Computed values

crystal; symmetry; case; functional; remark; maximum zone-center phonon frequency (no LO-TO splitting) [cm⁻¹]
Cs2KIrH6; Fm-3m, cubic; -; vdW-DF2; without LO-TO splitting; 1836
Bi2OS2; P4/nmm, tetragonal; -; MACE-MPA-0+D3(BJ) (machine-learned potential); without LO-TO splitting; 514
MgYSn2; P4/mmm, tetragonal; under +0.75% shear between [001] and [110]; HSE06; without LO-TO splitting; 208
Y2S3; P-3m1, trigonal; -; rVV10; without LO-TO splitting; 301